Computed values

YNi2Al3 (Cmcm) by r2SCAN -> ε2^inter(3 eV) 14, ε2^inter(5 eV) 9.7
Ca3 Ni1 Sr1 (Pmn2₁) by r2SCAN+rVV10 -> ε2^inter(0.5 eV) 78, ε2^inter(0.75 eV) 51, ε2^inter(1 eV) 33, ε2^inter(1.25 eV) 20, ε2^inter(1.5 eV) 12, ε2^inter(2 eV) 7.4
Al1 C2 Hf4 Sn1 (P6̄m2) by r2SCAN -> ε2^inter(3 eV) 13, ε2^inter(5 eV) 8.9
Al3 Ca2 Sn1 (R3̄m) by r2SCAN -> ε2^inter(0.5 eV) 50, ε2^inter(0.75 eV) 45, ε2^inter(1 eV) 36, ε2^inter(1.25 eV) 42, ε2^inter(1.5 eV) 30, ε2^inter(2 eV) 18
Cu4 Pt1 (I4/m) by r2SCAN -> ε2^inter(3 eV) 10, ε2^inter(5 eV) 4.6
Ca3 Ga2 (Immm) by r2SCAN -> ε2^inter(3 eV) 5.3, ε2^inter(5 eV) 5.6
La3 Rh8 Sn1 (R3m) by r2SCAN -> ε2^inter(0.5 eV) 82, ε2^inter(0.75 eV) 61, ε2^inter(1 eV) 55, ε2^inter(1.25 eV) 46, ε2^inter(1.5 eV) 46, ε2^inter(2 eV) 23
Ag2 Pd14 Te9 (I4/m) by r2SCAN -> ε2^inter(3 eV) 8.6, ε2^inter(5 eV) 6.4